Computed values

A C atom (bonded to 3 C and N; C-C 1.52 to 1.53 Å, C-N 1.53 Å) of intact adsorbed SiH2(NHtBu)2 on NiSi(010) (clean surface, Pnma indexing, b = shortest axis) (adsorbate coverage of 0.44 per nm²) was studied in r2SCAN+rVV10 (remark: the thin slab distorts; the surface is metastable, as it has a lower form), where its height z (z = 0 at the top heavy atom of the adsorbate-free surface) equals 3.0 angstrom.